First-principles data

With RPBE//rev-vdW-DF2, we obtain for the reaction chain-C6* → CCCCC* + C* on Ni/Si-terminated NiSi(111) (chain-C6: a chain of bare carbon atoms) (remark: the surface itself rearranges) an activation barrier from the adsorbed reactant of 1.48 eV.

Calculations on MoH2* → MoH* + H* on Mo(110) with rev-vdW-DF2 (remark: this method missed its lab check) yield an activation barrier from the adsorbed reactant of 0.26 eV.

Calculations on the reaction CH2CCH* → CH2C* + CH* on Ir(111) with r²SCAN+rVV10//rev-vdW-DF2 (remark: the same calculation in rev-vdW-DF2 missed its lab check) yield an activation barrier from the adsorbed reactant of 0.75 eV.

Calculations on the reaction CHC* → CH* + C* on Ru(0001) precovered with 3.9 CN per nm² (1.02 nm² cell) with rev-vdW-DF2 (remark: this method missed its lab check on clean surfaces' barriers) yield an activation barrier from the adsorbed reactant of 1.06 eV, a reverse activation barrier from the separately adsorbed products of 1.17 eV and an energy of the transition state less that on the clean surface, both relative to the gas of 0.58 eV.